DFT results

1. NiGaO3 (P-1): r²SCAN K0 220 GPa
2. Ca₂MgZn₂ intermetallic (Immm): r²SCAN mean atomic volume 25.0 Å³/atom
3. Nd3Ni2Sn7 (Cmmm), (100) surface, no spin: r²SCAN surface energy γ 0.82 J m⁻²
4. magnesium platinum phosphide (MgPt₅P) (P4/mmm): r²SCAN net magnetization 0.00 μB per atom